Calculations on Rb3Sr2NpS6 in C2/m with r²SCAN+rVV10 shifted to the HSE06 gap yield a refractive index at 589 nm normal to the ab plane of 2.18, a n (λ = 589 nm, E at 43° to a) of 2.29 and a refractive index at 589 nm in a direction 42° from the b axis of 2.32.

With r²SCAN, we obtain for Sc5Zn4Al in P4/mmm an ε_2 at 0.5 eV excluding the intraband (Drude) term of 11, an ε_2 at 0.75 eV excluding the intraband (Drude) term of 4.8, an ε_2 at 1 eV excluding the intraband (Drude) term of 8.4, an ε_2 at 1.25 eV excluding the intraband (Drude) term of 20, an ε_2 at 1.5 eV excluding the intraband (Drude) term of 26 and an ε_2 at 2 eV excluding the intraband (Drude) term of 20.